Computed values

| Crystal | Space group | System | experimental value | Theory | Remark | ΔH_f [eV per atom] |
|---|---|---|---|---|---|---|
| VAlTe4 | P2/m | isolated sheet, 1-layer-thick film | - | DFT-LDA | doubtful: it includes the strain energy of another functional's geometry | -0.16 |
| PbKP | Imma | - | - | r2SCAN meta-GGA | - | -0.13 |
| Mn4Co3IrSi4 | Pm | - | - | PET-OMat-S (machine-learned potential) | - | -0.48 |
| Al4As3P | P-43m | - | - | PBE+D3(BJ) | - | -0.47 |
| AuLaO2 | R-3m | - | - | PBEsol+D3 | - | -2.23 |
| BiSbSTe2 | C2/m | isolated sheet, 1-layer-thick film | - | PBE+D3 | - | -0.23 |
| AuPt2 | C2/c | - | - | r2SCAN meta-GGA | - | 0.07 |
| CuAg2Co | Ama2 | - | - | GGA-PBEsol | - | 0.30 |
| Ga8PtAg | C222 | - | - | optB88-vdW | doubtful: it includes the strain energy of another functional's geometry | -0.09 |
| AlGa3O6 | Cm | - | - | DFT-LDA | doubtful: it includes the strain energy of another functional's geometry | -2.41 |
| HgZnCd4Be2Se8 | Cm | - | - | GGA-PBE | - | -0.55 |
| TiSn3S4Te3Se | Cm | - | - | r2SCAN meta-GGA | doubtful: it includes the strain energy of another functional's geometry | -0.51 |
| TiWGe | P-62m | - | - | GGA-PBE | doubtful: it includes the strain energy of another functional's geometry | -0.23 |
| β-tungsten diphosphide | - | - | - | GGA-PBEsol | doubtful: it includes the strain energy of another functional's geometry | -0.47 |
| GaFe3Ti2 | P63/mmc | - | - | SevenNet-0 (machine-learned potential) | - | -0.44 |
| V2Ta2CN3 | Fmm2 | - | - | r2SCAN meta-GGA | - | -1.02 |
| ZrCo6Si2Ge4 | P-6m2 | - | - | r2SCAN+rVV10 | doubtful: it includes the strain energy of another functional's geometry | -0.32 |
| NaNbO3 | R3c | - | NaNbO3 (rhombic, Pbcm): formation enthalpy -1325 kJ/mol (298 K) | GGA-PBE | doubtful: it includes the strain energy of another functional's geometry | -2.47 |
| Ta3CN2 | Amm2 | - | - | GGA-PBEsol | - | -1.02 |
| CaGe | Cmcm | - | - | SevenNet-0 (machine-learned potential) | - | -0.68 |
| MoWSi4 | C2/m | - | - | PET-OMat-S (machine-learned potential) | - | -0.41 |
| GeSb2SeTe3 | R3m | - | - | r2SCAN+rVV10 | doubtful: it includes the strain energy of another functional's geometry | -0.10 |
| TiZrSr2O6 | Fm-3m | - | - | GGA-PBEsol | - | -3.32 |
| yttrium orthoniobate | P2/c | - | - | r2SCAN meta-GGA | doubtful: it includes the strain energy of another functional's geometry | -3.52 |
| LN | C2/c | - | LiNbO3 (hexagonal, R3c): formation enthalpy -1365.2 kJ/mol (298 K) | WC | doubtful: it includes the strain energy of another functional's geometry | -2.65 |
| In2Al5AsSb6 | Cm | - | - | PET-MAD-S 1.6 (machine-learned potential) | - | -0.28 |
| PtIrPd2Ge2Si2 | Pm | - | - | WC | doubtful: it includes the strain energy of another functional's geometry | -0.57 |
| GaAl3Sr4Si4H4 | P3m1 | - | - | PET-OMat-S (machine-learned potential) | - | -0.43 |
| Al8YLa3 | P-4m2 | - | - | GGA-PBE | - | -0.50 |
| Ta2W3Ge2Si8 | Fmm2 | - | - | r2SCAN meta-GGA | - | -0.25 |
| HfSn3S8 | C2/m | - | - | r2SCAN+D3(BJ) | - | -0.88 |
| B1 scandium mononitride | - | - | formation enthalpy -75 kcal/mol (298 K) | r2SCAN meta-GGA | doubtful: it includes the strain energy of another functional's geometry | -2.21 |